Calculated properties

crystal & symmetry & case & functional & remark & result \\
\hline
HfZrO$_{4}$ & Pc & Hf-site Y complexed with Zr-site Y, atomically ordered alloy, global-minimum geometry for each charge state q & HSE06 hybrid DFT & the pair may not be bound; its two charges lie on unlike sites or axes; not checked against measurements & (0/-2) charge transition level above the VBM at -1.5% hydrostatic volume change 0.895 eV; (0/-2) charge transition level above the VBM at +1.5% hydrostatic volume change 0.956 eV; ε(0/-2) − E$_{VBM}$ at -2% biaxial (001) strain 0.904 eV; ε(0/-2) − E$_{VBM}$ at +2% biaxial (001) strain 0.949 eV; CTL (0/-2) referenced to the valence band edge at -1% strain, uniaxial loading along [100] 0.926 eV; CTL (0/-2) referenced to the valence band edge at +1% strain, uniaxial loading along [100] 0.922 eV \\
HfSiO$_{4}$ & I4$_{1}$/amd & Si antisite on the Hf site complexed with an O vacancy, most stable geometry for each charge state & HSE06 hybrid DFT & the supercell may bias an open shell's anisotropy; not checked against measurements & (0/-1) charge transition level above the VBM at -1.5% hydrostatic volume change 4.983 eV; (0/-1) charge transition level above the VBM at +1.5% hydrostatic volume change 4.647 eV; (0/-1) charge transition level above the VBM at -1% strain under uniaxial stress along [100], most favorable defect orientation 4.977 eV; (0/-1) charge transition level above the VBM at +1% strain under uniaxial stress along [100], most favorable defect orientation 4.751 eV \\
hexagonal La$_{2}$O$_{3}$ & P$\bar{3}$m1 & La-site Ge complexed with O-site N, most stable geometry for each charge state & HSE06 hybrid DFT & the supercell may bias an open shell's anisotropy; not checked against measurements & (+3/+2) charge transition level above the VBM at -1.5% hydrostatic volume change 1.688 eV; (+3/+2) charge transition level above the VBM at +1.5% hydrostatic volume change 1.820 eV; ε(+3/+2) − E$_{VBM}$ at -2% biaxial (001) strain 1.591 eV; ε(+3/+2) − E$_{VBM}$ at +2% biaxial (001) strain 1.805 eV; (+3/+2) charge transition level above the VBM at -1% strain under uniaxial stress along [100], most favorable defect orientation 1.709 eV; (+3/+2) charge transition level above the VBM at +1% strain under uniaxial stress along [100], most favorable defect orientation 1.743 eV \\
monoclinic HfO$_{2}$ & - & Hf-site Sr complexed with an interstitial Cu atom, most stable geometry for each charge state & HSE06 hybrid DFT & the supercell may bias an open shell's anisotropy; not checked against measurements & (+1/0) charge transition level above the VBM at -1.5% hydrostatic volume change 1.136 eV; (+1/0) charge transition level above the VBM at +1.5% hydrostatic volume change 1.145 eV; ε(+1/0) − E$_{VBM}$ at -2% biaxial (001) strain 1.157 eV; ε(+1/0) − E$_{VBM}$ at +2% biaxial (001) strain 1.182 eV; CTL (+1/0) referenced to the valence band edge at -1% strain, uniaxial loading along [100] 1.137 eV; CTL (+1/0) referenced to the valence band edge at +1% strain, uniaxial loading along [100] 1.134 eV \\
BN & F-43m & C on N's site next to S on N's site, in its lowest form at each charge & HSE06 hybrid DFT & not checked against measurements & (+1/0) charge transition level above the VBM at -1.5% hydrostatic volume change 0.554 eV; (+1/0) charge transition level above the VBM at +1.5% hydrostatic volume change 0.558 eV; E$_{v}$-referenced +1/0 charge-state transition energy at -2% biaxial strain in the (001) plane, most favourable orientation 0.585 eV; E$_{v}$-referenced +1/0 charge-state transition energy at +2% biaxial strain in the (001) plane, most favourable orientation 0.449 eV; (+1/0) charge transition level above the VBM at -1% strain under uniaxial stress along [110], most favorable defect orientation 0.579 eV; (+1/0) charge transition level above the VBM at +1% strain under uniaxial stress along [110], most favorable defect orientation 0.522 eV \\
alpha-Al$_{2}$O$_{3}$ & R$\bar{3}$c & Al-site Ge complexed with an Al vacancy, most stable geometry for each charge state & HSE06 hybrid DFT & the supercell may bias an open shell's anisotropy; not checked against measurements & (-1/-2) charge transition level above the VBM at -1.5% hydrostatic volume change 1.588 eV; (-1/-2) charge transition level above the VBM at +1.5% hydrostatic volume change 1.557 eV; ε(-1/-2) − E$_{VBM}$ at -2% biaxial (001) strain 1.550 eV; ε(-1/-2) − E$_{VBM}$ at +2% biaxial (001) strain 1.400 eV; (-1/-2) charge transition level above the VBM at -1% strain under uniaxial stress along [100], most favorable defect orientation 1.578 eV; (-1/-2) charge transition level above the VBM at +1% strain under uniaxial stress along [100], most favorable defect orientation 1.552 eV \\
wurtzite GaN & P63mc & F on N's site next to S on N's site, in its lowest form at each charge & HSE06 hybrid DFT & the pair may not be bound; its two charges lie on unlike sites or axes; not checked against measurements & (+3/+1) charge transition level above the VBM at -1.5% hydrostatic volume change 1.827 eV; (+3/+1) charge transition level above the VBM at +1.5% hydrostatic volume change 1.864 eV; ε(+3/+1) − E$_{VBM}$ at -2% biaxial (001) strain 1.650 eV; ε(+3/+1) − E$_{VBM}$ at +2% biaxial (001) strain 1.874 eV; (+3/+1) charge transition level above the VBM at -1% strain under uniaxial stress along [100], most favorable defect orientation 1.733 eV; (+3/+1) charge transition level above the VBM at +1% strain under uniaxial stress along [100], most favorable defect orientation 1.808 eV \\
α-quartz SiO$_{2}$ & P3$_{2}$21 & O-site S complexed with an interstitial H atom, most stable geometry for each charge state & HSE06 hybrid DFT & not checked against measurements & (+1/-1) charge transition level above the VBM at -1.5% hydrostatic volume change 4.997 eV; (+1/-1) charge transition level above the VBM at +1.5% hydrostatic volume change 4.943 eV; ε(+1/-1) − E$_{VBM}$ at -2% biaxial (001) strain 5.044 eV; ε(+1/-1) − E$_{VBM}$ at +2% biaxial (001) strain 4.895 eV; (+1/-1) charge transition level above the VBM at -1% strain under uniaxial stress along [100], most favorable defect orientation 4.983 eV; (+1/-1) charge transition level above the VBM at +1% strain under uniaxial stress along [100], most favorable defect orientation 4.944 eV \\
4H-SiC & - & Si antisite on the C site complexed with Si-site Ti, most stable geometry for each charge state & HSE06 hybrid DFT & not checked against measurements & (+1/0) charge transition level above the VBM at -1.5% hydrostatic volume change 0.736 eV; (+1/0) charge transition level above the VBM at +1.5% hydrostatic volume change 0.701 eV; ε(+1/0) − E$_{VBM}$ at -2% biaxial (001) strain 0.530 eV; ε(+1/0) − E$_{VBM}$ at +2% biaxial (001) strain 0.711 eV; (+1/0) charge transition level above the VBM at -1% strain under uniaxial stress along [100], most favorable defect orientation 0.630 eV; (+1/0) charge transition level above the VBM at +1% strain under uniaxial stress along [100], most favorable defect orientation 0.700 eV \\
wurtzite BeO & P63mc & Li on Be's site next to interstitial H, in its lowest form at each charge & HSE06 hybrid DFT & not checked against measurements & (+1/0) charge transition level above the VBM at -1.5% hydrostatic volume change 0.136 eV; (+1/0) charge transition level above the VBM at +1.5% hydrostatic volume change 0.140 eV; ε(+1/0) − E$_{VBM}$ at -2% biaxial (001) strain 0.239 eV; ε(+1/0) − E$_{VBM}$ at +2% biaxial (001) strain 0.012 eV; (+1/0) charge transition level above the VBM at -1% strain under uniaxial stress along [100], most favorable defect orientation 0.160 eV; (+1/0) charge transition level above the VBM at +1% strain under uniaxial stress along [100], most favorable defect orientation 0.107 eV \\
β-Si$_{3}$N$_{4}$ & - & Si-site B complexed with Si-site Ti, most stable geometry for each charge state & HSE06 hybrid DFT & the supercell may bias an open shell's anisotropy; not checked against measurements & (0/-1) charge transition level above the VBM at -1.5% hydrostatic volume change 0.780 eV; (0/-1) charge transition level above the VBM at +1.5% hydrostatic volume change 0.785 eV; ε(0/-1) − E$_{VBM}$ at -2% biaxial (001) strain 0.618 eV; ε(0/-1) − E$_{VBM}$ at +2% biaxial (001) strain 0.962 eV; (0/-1) charge transition level above the VBM at -1% strain under uniaxial stress along [100], most favorable defect orientation 0.763 eV; (0/-1) charge transition level above the VBM at +1% strain under uniaxial stress along [100], most favorable defect orientation 0.814 eV \\
GaP & - & Ga-site Mg complexed with a Ga vacancy, most stable geometry for each charge state & HSE06 hybrid DFT & the pair may not be bound; not checked against measurements & (-2/-3) charge transition level above the VBM at -1.5% hydrostatic volume change 1.417 eV; (-2/-3) charge transition level above the VBM at +1.5% hydrostatic volume change 1.279 eV; E$_{v}$-referenced -2/-3 charge-state transition energy at -2% biaxial strain in the (001) plane, most favourable orientation 1.508 eV; E$_{v}$-referenced -2/-3 charge-state transition energy at +2% biaxial strain in the (001) plane, most favourable orientation 1.182 eV; (-2/-3) charge transition level above the VBM at -1% strain under uniaxial stress along [110], most favorable defect orientation 1.421 eV; (-2/-3) charge transition level above the VBM at +1% strain under uniaxial stress along [110], most favorable defect orientation 1.334 eV \\
β-Ga$_{2}$O$_{3}$ & - & Ga-site Fe complexed with Ga-site Sn, most stable geometry for each charge state & HSE06 hybrid DFT & the supercell may bias an open shell's anisotropy; not checked against measurements & (+1/0) charge transition level above the VBM at -1.5% hydrostatic volume change 3.366 eV; (+1/0) charge transition level above the VBM at +1.5% hydrostatic volume change 3.274 eV; ε(+1/0) − E$_{VBM}$ at -2% biaxial (001) strain 3.426 eV; ε(+1/0) − E$_{VBM}$ at +2% biaxial (001) strain 3.091 eV; CTL (+1/0) referenced to the valence band edge at -1% strain, uniaxial loading along [100] 3.329 eV; CTL (+1/0) referenced to the valence band edge at +1% strain, uniaxial loading along [100] 3.309 eV \\
MgO & - & Mg-site Ti complexed with an interstitial H atom, most stable geometry for each charge state & HSE06 hybrid DFT & the supercell may bias an open shell's anisotropy; not checked against measurements & (0/-1) charge transition level above the VBM at -1.5% hydrostatic volume change 5.653 eV; (0/-1) charge transition level above the VBM at +1.5% hydrostatic volume change 5.501 eV; E$_{v}$-referenced 0/-1 charge-state transition energy at -2% biaxial strain in the (001) plane, most favourable orientation 5.679 eV; E$_{v}$-referenced 0/-1 charge-state transition energy at +2% biaxial strain in the (001) plane, most favourable orientation 5.417 eV; (0/-1) charge transition level above the VBM at -1% strain under uniaxial stress along [110], most favorable defect orientation 5.580 eV; (0/-1) charge transition level above the VBM at +1% strain under uniaxial stress along [110], most favorable defect orientation 5.509 eV \\
monoclinic ZrO$_{2}$ & P2$_{1}$/c & Zr-site Al complexed with Zr-site Ga, most stable geometry for each charge state & HSE06 hybrid DFT & its two charges lie on unlike sites or axes; not checked against measurements & (0/-2) charge transition level above the VBM at -1.5% hydrostatic volume change 1.676 eV; (0/-2) charge transition level above the VBM at +1.5% hydrostatic volume change 1.685 eV; ε(0/-2) − E$_{VBM}$ at -2% biaxial (001) strain 1.763 eV; ε(0/-2) − E$_{VBM}$ at +2% biaxial (001) strain 1.653 eV; CTL (0/-2) referenced to the valence band edge at -1% strain, uniaxial loading along [100] 1.721 eV; CTL (0/-2) referenced to the valence band edge at +1% strain, uniaxial loading along [100] 1.631 eV \\